First-principles data

Task: estimate the r2SCAN+rVV10 with HSE06 band edges result for SnS2(0001) [P-3m1] grown on GaSe(0001) [P63/mmc].
Answer: valence offset (film less substrate) -1.77 eV and conduction offset (film less substrate) -1.28 eV

Q: What does r2SCAN+rVV10 with HSE06 band edges give for NaF(100) [Fm-3m] grown on MgO2H2(0001) [P-3m1]?
A: The valence offset (film less substrate) is -2.34 eV and the conduction offset (film less substrate) is -0.0474 eV.

Q: What does r2SCAN+rVV10 with HSE06 band edges give for P-4m2 AlInP2(112) [zincblende (110)] on F-43m AlAs(110)?
A: The valence offset (film less substrate) is -0.0917 eV and the conduction offset (film less substrate) is 0.115 eV.

Task: estimate the r2SCAN+rVV10 with HSE06 band edges result for LaAlO3(10-14) [R-3c] grown on GaP(110) [F-43m].
Answer: valence offset (film less substrate) -3.46 eV and conduction offset (film less substrate) -0.429 eV

Q: What does r2SCAN+rVV10 with HSE06 band edges give for CaWO4(101) [I41/a] grown on In2Ge2O7(010) [C2/m]?
A: The valence offset (film less substrate) is 1.20 eV and the conduction offset (film less substrate) is 2.90 eV.

Q: What does r2SCAN+rVV10 with HSE06 band edges give for NaI(100) [Fm-3m] grown on Rb2CaH4(001) [I4/mmm]?
A: The valence offset (film less substrate) is 0.316 eV and the conduction offset (film less substrate) is 0.357 eV.

Q: What does r2SCAN+rVV10 with HSE06 band edges give for K2SiF6(111) [Fm-3m] grown on CaPtF6(01-12) [R-3]?
A: The valence offset (film less substrate) is -1.70 eV and the conduction offset (film less substrate) is 3.86 eV.

Q: What does r2SCAN+rVV10 with HSE06 band edges give for BeO(10-10) [P63mc] grown on LaCuO2(01-12) [R-3m]?
A: The valence offset (film less substrate) is -2.52 eV and the conduction offset (film less substrate) is 3.26 eV.

Task: estimate the r2SCAN+rVV10 with HSE06 band edges result for SiGe(110) [F-43m] grown on PbTi3O7(100) [P21/m].
Answer: valence offset (film less substrate) 2.80 eV and conduction offset (film less substrate) 0.525 eV

Task: estimate the r2SCAN+rVV10 with HSE06 band edges result for GaSb(111)A [F-43m] grown on SrCuAs(0001) [P63/mmc], fit 2.
Answer: valence offset (film less substrate) -0.340 eV and conduction offset (film less substrate) -0.250 eV

Task: estimate the r2SCAN+rVV10 with HSE06 band edges result for GaN(10-10) [P63mc] grown on Ba2ZrS4(001) [I4/mmm].
Answer: valence offset (film less substrate) 0.255 eV and conduction offset (film less substrate) 2.09 eV

Q: What does r2SCAN+rVV10 with HSE06 band edges give for CaO(100) [Fm-3m] grown on PtS(101) [P42/mmc]?
A: The valence offset (film less substrate) is -1.61 eV and the conduction offset (film less substrate) is 2.13 eV.

Q: What does r2SCAN+rVV10 with HSE06 band edges give for SnSe(010) [Cmcm] grown on 6H SiC(10-10)?
A: The valence offset (film less substrate) is 0.819 eV and the conduction offset (film less substrate) is -1.61 eV.

Task: estimate the r2SCAN+rVV10 with HSE06 band edges result for MgF2(101) [P42/mnm] grown on BaI2(001) [Pnma].
Answer: valence offset (film less substrate) -4.80 eV and conduction offset (film less substrate) 0.939 eV

Task: estimate the r2SCAN+rVV10 with HSE06 band edges result for MgCl2(0001) [P-3m1] grown on InGaZnO4(11-20) [R3m].
Answer: valence offset (film less substrate) -1.98 eV and conduction offset (film less substrate) 2.04 eV

Q: What does r2SCAN+rVV10 with HSE06 band edges give for Pnma LaInO3(001) on P6322 CaTa4O11(10-12)?
A: The valence offset (film less substrate) is 0.679 eV and the conduction offset (film less substrate) is 0.0760 eV.